{"compound": "1T-platinum ditelluride", "method": "PBEsol+SOC", "density of states within about 0.2 eV of the Fermi energy [states/eV per atom]": 0.436, "average band velocity magnitude at E_F [10⁵ m/s]": 5.454}
{"compound": "AgAl4Mg", "space_group": "C2/m", "system": "under biaxial strain of +1.6% in the (001) plane", "method": "LDA (VWN)", "density of states within about 0.2 eV of the Fermi energy [states/eV per atom]": 0.374}
{"compound": "hcp titanium", "system": "+0.5% [11-20] uniaxial strain", "method": "TM", "density of states within about 0.2 eV of the Fermi energy [states/eV per atom]": 1.033, "average band velocity magnitude at E_F [10⁵ m/s]": 2.868, "strain energy E_s [meV atom⁻¹]": 0.057, "σ_uniaxial (tensile > 0) [GPa]": 0.772}
{"compound": "CCdScY2", "space_group": "P4/mmm", "method": "DFT-PBEsol", "density of states within about 0.2 eV of the Fermi energy [states/eV per atom]": 0.823, "polycrystalline shear modulus in the Voigt-Reuss-Hill approximation [GPa]": 58.71, "polycrystalline Young's modulus (Hill) [GPa]": 143.0, "c11 [GPa]": 171.1, "c12 [GPa]": 30.17, "c13 [GPa]": 43.64}
{"compound": "BaCaZn2Si2", "space_group": "P-3m1", "system": "on the lattice of BaCaZn2Ge2", "method": "DFT-r2SCAN", "density of states within about 0.2 eV of the Fermi energy [states/eV per atom]": 0.162}
{"compound": "C4HfSi2Ta", "space_group": "P3m1", "method": "MS-PBEl", "density of states within about 0.2 eV of the Fermi energy [states/eV per atom]": 0.258}
{"compound": "PtGaAl2", "space_group": "Cmcm", "method": "DFT-r2SCAN", "density of states within about 0.2 eV of the Fermi energy [states/eV per atom]": 0.232}
{"compound": "MnPb4", "space_group": "Im-3m", "method": "PBEsol+SOC", "density of states within about 0.2 eV of the Fermi energy [states/eV per atom]": 0.494, "largest local magnetic moment (spin contribution) [μB]": 3.510, "magnitude of the largest atomic orbital magnetic moment [μB]": 0.126}
{"compound": "NbRh", "space_group": "Cmmm", "method": "optB88-vdW", "density of states within about 0.2 eV of the Fermi energy [states/eV per atom]": 0.913, "average band velocity magnitude at E_F [10⁵ m/s]": 3.984}
{"compound": "Sc4HfRu", "space_group": "P4/mmm", "method": "TM", "density of states within about 0.2 eV of the Fermi energy [states/eV per atom]": 1.012}
{"compound": "CHfN3Nb3", "space_group": "P3m1", "method": "DFT-r2SCAN", "density of states within about 0.2 eV of the Fermi energy [states/eV per atom]": 0.395}
{"compound": "AsAuSn", "space_group": "P3m1", "method": "DFT-PBEsol", "density of states within about 0.2 eV of the Fermi energy [states/eV per atom]": 0.458, "average band velocity magnitude at E_F [10⁵ m/s]": 9.792, "polycrystalline shear modulus in the Voigt-Reuss-Hill approximation [GPa]": 24.38, "polycrystalline Young's modulus (Hill) [GPa]": 66.55, "c11 [GPa]": 105.2, "c12 [GPa]": 57.30}
{"compound": "Ag2HgPbSe2Te2", "space_group": "Fmm2", "method": "DFT-PBEsol", "density of states within about 0.2 eV of the Fermi energy [states/eV per atom]": 0.339, "polycrystalline shear modulus in the Voigt-Reuss-Hill approximation [GPa]": 10.32, "polycrystalline Young's modulus (Hill) [GPa]": 28.85, "Hill-averaged Poisson ratio": 0.397, "speed of sound (longitudinal, polycrystalline) [km/s]": 2.946, "isotropic aggregate V_S [km/s]": 1.216}
{"compound": "diyttrium carbide electride", "space_group": "R-3m", "method": "optPBE-vdW", "density of states within about 0.2 eV of the Fermi energy [states/eV per atom]": 0.904, "average band velocity magnitude at E_F [10⁵ m/s]": 2.132}
{"compound": "TaW4", "space_group": "R-3m", "system": "under biaxial strain of +2% in the (11-20) plane", "method": "DFT-r2SCAN", "density of states within about 0.2 eV of the Fermi energy [states/eV per atom]": 0.366, "strain energy E_s [meV atom⁻¹]": 18.17, "avg. in-plane stress (+ = tension) [GPa]": 8.916}
{"compound": "GeMo2Si3", "space_group": "Pmm2", "system": "at the lattice parameters of Ti2GeSi3", "method": "BEEF-vdW", "density of states within about 0.2 eV of the Fermi energy [states/eV per atom]": 0.360}
{"compound": "LaSi2Y", "space_group": "Amm2", "system": "at the lattice parameters of CaLaSi2", "method": "WC", "density of states within about 0.2 eV of the Fermi energy [states/eV per atom]": 0.744, "average band velocity magnitude at E_F [10⁵ m/s]": 3.030}
{"compound": "Pb7Sn3", "space_group": "C2/m", "system": "at the lattice parameters of In7Sn3", "method": "DFT-PBEsol", "remark": "doubtful", "density of states within about 0.2 eV of the Fermi energy [states/eV per atom]": 0.436}
{"compound": "Sc2Te", "space_group": "P-3m1", "method": "DFT (LDA)", "density of states within about 0.2 eV of the Fermi energy [states/eV per atom]": 1.633, "average band velocity magnitude at E_F [10⁵ m/s]": 1.613}
{"compound": "MoN4Ti2Zr", "space_group": "P-6m2", "method": "OFR2", "density of states within about 0.2 eV of the Fermi energy [states/eV per atom]": 0.779}
{"compound": "CaCo2O6", "space_group": "P-31m", "method": "DFT-HSE06", "density of states within about 0.2 eV of the Fermi energy [states/eV per atom]": 0.135, "DOS spin polarization near E_F [%]": -100, "largest local magnetic moment (spin contribution) [μB]": 1.059}
{"compound": "BCu2In2", "space_group": "Immm", "method": "DFT-HSE06", "density of states within about 0.2 eV of the Fermi energy [states/eV per atom]": 0.307}
{"compound": "Hf3Si2", "space_group": "P4/mbm", "system": "under biaxial strain of -1% in the (001) plane", "method": "DFT (LDA)", "density of states within about 0.2 eV of the Fermi energy [states/eV per atom]": 0.715}
{"compound": "ScNiGe", "space_group": "P63mc", "method": "DFT-r2SCAN", "density of states within about 0.2 eV of the Fermi energy [states/eV per atom]": 0.613, "isotropically averaged Drude plasma energy [eV]": 4.386, "ω_p (basal plane) [eV]": 4.184, "c-axis Drude plasma frequency [eV]": 4.765, "⟨ρλ⟩ (orientational average) [10⁻¹⁶ Ω m²]": 10.84, "ρ_0λ within the basal plane [10⁻¹⁶ Ω m²]": 13.04}
{"compound": "Hf2Zr2CN3", "space_group": "P3m1", "method": "DFT-r2SCAN", "density of states within about 0.2 eV of the Fermi energy [states/eV per atom]": 0.244}
{"compound": "MoN2V", "space_group": "Pnnm", "system": "at the lattice parameters of NbMoN2", "method": "DFT-PBEsol", "density of states within about 0.2 eV of the Fermi energy [states/eV per atom]": 0.558}
{"compound": "CuNiO2", "space_group": "C2/m", "system": "+1% biaxial strain in the (001) plane", "method": "DFT (LDA)", "density of states within about 0.2 eV of the Fermi energy [states/eV per atom]": 0.361, "average band velocity magnitude at E_F [10⁵ m/s]": 2.337, "DOS spin polarization near E_F [%]": 50.86, "largest local magnetic moment (spin contribution) [μB]": 1.014}
{"compound": "AuInAg2", "space_group": "P4mm", "method": "DFT-HSE06", "density of states within about 0.2 eV of the Fermi energy [states/eV per atom]": 0.281}
{"compound": "Al2WZn", "space_group": "I-4m2", "method": "DFT-r2SCAN", "density of states within about 0.2 eV of the Fermi energy [states/eV per atom]": 0.124}
{"compound": "AuNiP", "space_group": "P4/nmm", "method": "HISS", "density of states within about 0.2 eV of the Fermi energy [states/eV per atom]": 0.537}
{"compound": "pentacopper silicide", "space_group": "R32", "method": "AM05", "density of states within about 0.2 eV of the Fermi energy [states/eV per atom]": 0.285}
{"compound": "ScSnTe", "space_group": "P4/nmm", "method": "DFT-PBEsol", "density of states within about 0.2 eV of the Fermi energy [states/eV per atom]": 0.501}